Heusler Co$_{2}$TiSn (Fm$\bar{3}$m, cubic) was studied in DFT-PBEsol, where its ω$_{p}$ for majority-spin electrons equals 2.7 eV, its Fermi-level DOS of majority-spin electrons equals 0.25 per eV per atom, its e–ph coupling parameter λ$_{maj}$ of majority-spin electrons equals 0.21 and its spin-resolved λ$_{tr}$ for the majority channel equals 0.24.

FeNi3 (P63/mmc) was studied in DFT-r2SCAN, where its centroid of the Fe-projected phonon DOS equals 209 cm^-1 and its centroid of the Ni-projected phonon DOS equals 212 cm^-1.

Within r²SCAN + spin-orbit coupling, n-type carriers in Cu$_{2}$CdGeSe$_{2}$S$_{2}$ (C2, monoclinic) (remark: The undoped crystal's own electrons and holes change the coefficient by 10 μV/K or more up to 10¹⁸ per cm³ at 600 K and up to 10¹⁹ at 900 K, and the second set's often at heavier doping and lower temperature too. Those values hang on the gap, and on giving electrons and holes the same relaxation time. r2SCAN usually makes a gap too narrow. HSE06 gives these bands a gap of 1.18 eV) is found to have a peak thermoelectric power factor per relaxation time at 300 K for a thermopower magnitude of 100 μV/K or more of 1.1 ×10¹⁰ W/(m K² s), a peak thermoelectric power factor per relaxation time at 600 K for a thermopower magnitude of 100 μV/K or more of 3.2 ×10¹⁰ W/(m K² s) and a peak thermoelectric power factor per relaxation time at 900 K for a thermopower magnitude of 100 μV/K or more of 15 ×10¹⁰ W/(m K² s).

orthorhombic lithium gallium selenide (at 600 K) was studied in DFT-r2SCAN, where its upper cut-off frequency enclosing 50% of the integrated spectral thermal conductivity κ(ω) for 100 nm grains equals 44 cm^-1 and its upper cut-off frequency enclosing 90% of the integrated spectral thermal conductivity κ(ω) for 100 nm grains equals 96 cm^-1.